Computed values

LaFe2PN (space group Cmcm), (100) surface, 5.6 Å film / r2SCAN / surface formation energy: 1.9 J/m²
Ba3Pd3Cu, (001) film, about 15 Å thick (on the ordered crystal's own axes), with Au for the outermost Pd / MS0 / density of states within about 0.2 eV of the Fermi energy: 0.624 states/eV per atom
monoclinic S4 Se4 Sn3 Ta1 (space group Pm), freestanding sheet, 2-layer stack / LDA (remark: doubtful) / density of states within about 0.2 eV of the Fermi energy: 0.232 states/eV per atom
(001) tetragonal C2 Ru1 U2 surface (space group I4/mmm), slab thickness = 6.2 Å / LDA (remark: doubtful) / magnetization M: 0.3 Bohr magnetons per atom
trigonal Ga2 Mn2 Sn1 (space group P-3m1) / r2SCAN / density of states within about 0.2 eV of the Fermi energy: 0.794 states/eV per atom / spin polarization P close to the Fermi level: -66.30 % / largest single-site spin moment (m<sub>max</sub>): 3.255 μB
orthorhombic Co4 Ni1 Ru1 (space group Amm2) / WC / density of states within about 0.2 eV of the Fermi energy: 1.187 states/eV per atom / spin polarization P close to the Fermi level: -20.31 % / largest single-site spin moment (m<sub>max</sub>): 1.717 μB
monoclinic Ge5 Te6 (space group C2/m) / mTASK / density of states within about 0.4 eV of the Fermi energy: 0.442 states/eV per atom
tetragonal Mo1 Rh6 Ti8 W1 (space group I4/mmm) / PET-MAD-S 1.6 (machine-learned potential) / S-wave velocity of the polycrystalline material: 2.354 km s⁻¹ / Θ<sub>D</sub> (elastic): 319.5 K
NiAlP (space group F-43m), (110) surface, 7.7 Å film / LDA / density of states within about 0.2 eV of the Fermi energy: 0.223 states/eV per atom
monoclinic Br2 Hg1 O2 Sr2 (space group C2/m), neutral strontium vacancy, 28-atom supercell / r2SCAN+rVV10 / calculated largest spacing between adjacent energy levels near the Fermi level: 3.187 eV / calculated gap between the highest occupied and lowest unoccupied levels: 0.223 eV
(001) tetragonal Pt8 W1 surface (space group I4/mmm), slab thickness = 5.8 Å / WC (remark: doubtful: it includes the strain energy of another functional's geometry) / surface formation energy: 2.7 J/m²
(100) tetragonal Cl2 Cs2 F2 Pb1 surface (space group I4/mmm), slab thickness = 9.7 Å / LDA / VBM depth below vacuum: 5.6 eV
orthorhombic Cu3 Pd13 (space group Amm2), lithium-for-palladium substitution (site 3 of 7), substituted fraction x = 1/26 / r2SCAN / lattice parameter a: 7.672 Å / b-axis lattice constant: 7.690 Å / cell parameter along the c axis: 7.728 Å / mean dopant-site bond length (CN = 12): 2.685 Å / relative variation of the volume per atom: -0.725 %
Pd6Sn2Si, (10-10) film, about 12 Å thick (on the ordered crystal's own axes), with Pt for the outermost Pd / HISS+SOC / calculated band gap: 0.0 eV
monoclinic Ag2 Au8 Ga1 In1 (space group C2/m) / LDA (remark: doubtful: it includes the strain energy of another functional's geometry) / enthalpy of formation: -0.1 eV atom⁻¹
tetragonal Ba1 Ca3 Pd1 (space group I4mm) / AM05 / calculated gap between the highest occupied and lowest unoccupied levels: 0.000 eV
orthorhombic Ag2 Ge1 Te3 (space group Cmc2<sub>1</sub>) / PET-OMat-S+D3(BJ) (machine-learned potential) / volume per atom: 31 Å^3/atom
orthorhombic Al2 Cu4 Ni1 Ti1 (space group Pmmm), neutral nickel antisite on the titanium site, 32 atoms per supercell, pure elements as reference / HSE06 (remark: doubtful: it includes the strain energy of another functional's geometry) / energy of formation: -0.1 eV
Ti6IrBi (space group Pm-3), Ni substituting for Ir, 1 in 4 / r2SCAN / lattice parameter a: 5.129 Å / mean dopant-site bond length (CN = 12): 2.843 Å / relative variation of the volume per atom: -0.318 %
Ba2HfSe4 (space group P21/m), Ta substituting for Hf, 1 in 4 / PBEsol / substitutional energy: 2.3 eV
(100) tetragonal Al1 In2 Sc5 surface (space group I4/mmm), slab thickness = 4.5 Å / HISS / work function Φ: 3.2 eV
tetragonal Cd1 Mg2 S4 Zn1 (space group I-42m), antimony-for-cadmium substitution, substituted fraction x = 1/5 / r2SCAN / substitutional energy: 3.3 eV
(100) tetragonal Ga1 In1 Na2 Se4 surface (space group I-4), slab thickness = 13.4 Å / r2SCAN+D3(BJ)-ATM+SOC (remark: doubtful: it includes the strain energy of another functional's geometry) / surface formation energy: 0.5 J/m²
TaAg3Pt (space group Cm) / PBEsol / bulk elastic modulus: 171 GPa